Calculated properties

Formula & Method & Remark & Result \\
\hline
Fm-3m NiSi2(110) on I-42d MgSiAs2(100), fit 2 & r2SCAN+rVV10 & this method failed a lab check: work of separation & interface separation energy 1.24 J m-2 \\
In$_{6}$S$_{7}$ (100) [P2$_{1}$/m]/GaAs (110) [F-43m] junction & r2SCAN+rVV10 with HSE06 band edges & - & VBO (film − the substrate) 0.363 eV; CBO (film − the substrate) -0.238 eV \\
BeF$_{2}$ (10-11) [P3$_{1}$21]/CaTe (100) [Fm-3m] junction & r2SCAN+rVV10 with HSE06 band edges & - & VBO (film − the substrate) -6.74 eV; CBO (film − the substrate) 2.31 eV \\
TiPtGe (100) [F-43m]/ZrO$_{2}$ (001) [P4$_{2}$/nmc] junction & r2SCAN+rVV10 & - & interface separation energy 1.30 J m-2; shortest interatomic distance across the interface 2.07 angstrom; interface dipole barrier 0.388 eV \\
HfO$_{2}$ (100) [P4$_{2}$/nmc]/SrF$_{2}$ (111) [Fm-3m] junction, coincidence cell 2 & r2SCAN+rVV10 & - & interface separation energy 1.29 J m-2; shortest interatomic distance across the interface 2.15 angstrom; interface dipole barrier 0.512 eV \\
P4/mmm TlAlF4(001) on Fm-3m CaO(100) & r2SCAN+rVV10 & - & interface separation energy 0.259 J m-2; shortest interatomic distance across the interface 3.18 angstrom; interface dipole barrier 0.140 eV \\
film of TaW on a-HfO$_{2}$ & r²SCAN & a learned potential made the glass; this method failed a lab check: effective work function on HfO₂ & effective work function of the metal on the dielectric 3.83 eV \\
ZrB$_{12}$ (110) [Fm-3m]/MgO (100) [Fm-3m] junction & r2SCAN+rVV10 & this method failed a lab check: work of separation & interface separation energy 1.06 J m-2 \\